First-principles data

Q: What does r2SCAN meta-GGA give for the (110) V2Au3 surface (P4/nmm) (slab thickness = 4.6 Å) (remark: not the ground state; doubtful)?
A: The work function Φ is 4.51 eV.

Q: What does DFT (PBEsol) give for MgCd2ZnO4 (Cmmm)?
A: The volume is 11.8 Å^3/atom.

Task: estimate the r2SCAN+D3(BJ)+SOC result for the (100) LaRhGa surface (P4/nmm) (slab thickness = 10.7 Å).
Answer: surface formation energy 1.29 J m-2

Q: What does vdW-DF-cx give for a Ge-on-Al substitution in SrNi3Al2 (P6/mmm) (1/12 substitution)?
A: The density of electronic states g(E) within roughly 0.4 eV on either side of the Fermi level is 0.476 states/eV per atom.

Task: estimate the HSE06 hybrid DFT result for TiCu2Al (Fm-3m).
Answer: density of electronic states g(E) within roughly 0.4 eV on either side of the Fermi level 0.319 states/eV per atom

Task: estimate the r2SCAN meta-GGA result for Pb3SnS2Se2 (C2/m).
Answer: cell length a 7.391 angstrom, lattice parameter b 4.268 angstrom, cell parameter along the c axis 14.16 angstrom, crystal density 7.266 g/cc, nearest-neighbor distance averaged over all atoms 3.002 angstrom and average distance d_avg from S to the 6 nearest atoms 2.969 angstrom

Q: What does PET-OMat-S (machine-learned potential) give for Rb3NbSeSTe2 (Cm)?
A: The polycrystalline shear wave velocity is 1.231 km s⁻¹ and the Debye characteristic temperature from elastic data is 118.5 K.

Task: estimate the r2SCAN meta-GGA result for a Bi-on-Ge substitution (site 10 of 12) in SnGe3 (Cm) (1/36 substitution).
Answer: cell length a 7.286 angstrom, lattice parameter b 4.212 angstrom, cell parameter along the c axis 27.58 angstrom, doped-site bond distance d_avg, averaged over the 4 nearest neighbours 2.775 angstrom and change in average atomic volume 1.808 %

Task: estimate the GAM result for a Te-on-S substitution (site 4 of 4) in AgS2 (Cc) (1/24 substitution) (remark: doubtful: it includes the strain energy of another functional's geometry).
Answer: substitutional energy 0.50 eV

Task: estimate the HSE06 hybrid DFT result for a N-on-O substitution (site 2 of 2) in Mn3B2O6 (Pnnm) (1/24 substitution) (remark: not the ground state).
Answer: substitutional energy 3.96 eV

Q: What does DFT (PBEsol) give for a Nb-on-Ta substitution in Ta6GaSb (Pm-3) (1/24 substitution)?
A: The density of electronic states g(E) within roughly 0.4 eV on either side of the Fermi level is 0.975 states/eV per atom.

Q: What does OFR2 give for Hf6CrSn2 (P-62m)?
A: The density of electronic states g(E) within roughly 0.4 eV on either side of the Fermi level is 0.855 states/eV per atom.

Q: What does DFT (PBEsol) give for a Cd-on-Mn substitution in MnFe2Al (I4/mmm) (1/8 substitution) (remark: doubtful: the moment doesn't fit the electron count, so bands are partly filled on this k-mesh)?
A: The net spin magnetisation per cell is 1.853 μB and the max. atomic spin moment ms is 2.219 μB.

Task: estimate the r2SCAN meta-GGA result for a neutral missing Zr atom (site 3 of 3) in HfZr2N3 (P-6m2) (48-atom supercell).
Answer: density of electronic states g(E) within roughly 0.4 eV on either side of the Fermi level 0.248 states/eV per atom

Q: What does r2SCAN meta-GGA give for Zn2SiGeP4 (I-4)?
A: The computed max. energy gap near EF is 1.394 eV and the computed electronic gap between occupied and empty levels is 1.394 eV.

Task: estimate the HSE12 result for the (10-10) surface of Mg6Pt2Ag (P-3m1) (8.0 Å film) (remark: doubtful).
Answer: density of electronic states g(E) within roughly 0.2 eV on either side of the Fermi level 0.289 states/eV per atom

Q: What does MACE-MPA-0 (machine-learned potential) give for Cl substituting for N (site 2 of 3) in Hf3Zr4N7 (R3) (1 in 14)?
A: The substitutional energy is 4.12 eV.

Task: estimate the r2SCAN meta-GGA result for a (100) slab of iron platinum (FePt) (C2/m) (slab thickness = 17.3 Å).
Answer: net magnetization 1.78 μB per atom

Task: estimate the SevenNet-0 (machine-learned potential) result for BaSrZn2O4 (Amm2).
Answer: ΔHf -2.07 eV/atom

Task: estimate the HSE06 hybrid DFT result for Y3Pd2Ga (P4/mmm).
Answer: density of electronic states g(E) within roughly 0.4 eV on either side of the Fermi level 0.479 states/eV per atom

Q: What does PET-OMat-S (machine-learned potential) give for the (11-20) V2AlN surface (R-3m) (slab thickness = 7.1 Å)?
A: The surface formation energy is 2.15 J m-2.

Q: What does r2SCAN meta-GGA give for La8AuZn2 (C2/m)?
A: The density of electronic states g(E) within roughly 0.4 eV on either side of the Fermi level is 1.046 states/eV per atom.

Q: What does r2SCAN+SOC give for the (110) surface of MoRh (P4/mmm) (7.7 Å film)?
A: The surface formation energy is 3.04 J m-2.

Q: What does r2SCAN meta-GGA give for the (110) MoPtPdNi surface (P4mm) (slab thickness = 7.7 Å)?
A: The surface formation energy is 2.35 J m-2.